Within MACE-MPA-0 (machine-learned potential), CaZnPH (space group P63mc) (remark: without LO-TO splitting) is found to have a highest zone-center phonon of 1442 cm-1.